Computed values

- Sc4Ga2AlBN8 (P1): PET-MAD-S 1.6 (machine-learned potential) (remark: doubtful: the cell and its end members may not have kept one structure) energy of mixing from Sc2GaAlN4 and Sc2GaBN4 in the Cm structure 59.84 meV/atom